Computed values

monoclinic Ga2AlBN4 (Cm, No. 8) (at 6 GPa) was studied in HSE06, where its calculated smallest direct gap equals 2.999 eV.